Calculated properties

At the LDA level, KAu4In6 (space group P-6m2) shows a N(E) within ~0.4 eV of E_F of 0.338 states/eV per atom.
At the WC level, ScBP2 (space group Amm2) (at p = 12 GPa) shows a N(E) within ~0.4 eV of E_F of 0.230 states/eV per atom.